DFT (LDA) run on Ba2SrCaZr4O12 (I4/mmm) (remark: doubtful: it includes the strain energy of another functional's geometry) finished: energy of mixing from BaSrZr2O6 and BaCaZr2O6 in the P4/mmm structure = 0.301 meV/atom